Computed values

We ran HSE06 on Zn substituting for Ga (site 4 of 4) in Ga4Al2P3Sb3 in P3m1 (1 in 12) (remark: doubtful: it includes the strain energy of another functional's geometry) and found that its substitutional energy is 0.3 eV.

When indium incorporated on the boron sublattice (next to 1 As and 3 P) in Al$_{3}$B$_{3}$P$_{4}$As$_{2}$ in No. 8 (1 in every 6 substituted) is calculated with HSE06, the substitutional energy is -0.5 eV.

We ran r2SCAN+D3(BJ) on antimony incorporated on the tellurium sublattice in YAsTe in No. 62 (1 in every 8 substituted) (remark: doubtful) and found that its substitutional energy is 1.6 eV.

We ran SevenNet-0 (machine-learned potential) on indium incorporated on the aluminum sublattice in Ca$_{2}$MgAl$_{3}$ in No. 166 (1 in every 24 substituted) and found that its substitutional energy is -0.2 eV.